DFT results

Formula	System	Method	Remark	(0/+) thermodynamic transition level above the valence band edge [eV]	(0/+) thermodynamic transition level below the conduction band edge [eV]	(3-/0) thermodynamic transition level above the valence band edge [eV]	(3-/0) thermodynamic transition level below the conduction band edge [eV]
hexagonal La2O3	N_O-V_La complex	HSE06	the host may rearrange around N_O–v_La(0)	2.48	2.82	2.71	2.59